Calculated properties

## wurtzite aluminum nitride (#186), B$_{Al}$-B$_{Al}$ pair, charge +1, spin 1/2, about C1 symmetry, nucleus: N with 1 B at 1.60 Å and 2 Al at 1.94 to 1.96 Å, with the most spin
HSE results
smallest-magnitude principal value of the ¹⁴N hyperfine tensor: -9.55 MHz
¹⁴N HFC principal value A$_{ii}$ (second largest in magnitude): -9.85 MHz
¹⁴N HFC tensor principal value of greatest magnitude: 103 MHz
core-polarization correction to the ¹⁴N Fermi-contact hyperfine coupling: -37.7 MHz

## amorphous In-Ga-O with In:Ga = 2:1, O atom (bonded to 2 In and 1 Ga; 2.29 Å from the defect) at interstitial H (charge +1; as a hydroxyl; nearest metals In at 2.4 Å, In at 2.4 Å, In at 2.7 Å, Ga at 2.7 Å and Ga at 2.9 Å)
r²SCAN results
remark: such values missed their lab check; a learned potential made the glass
¹⁷O quadrupolar coupling constant C_Q: 5.95 MHz
η$_Q$: 0.12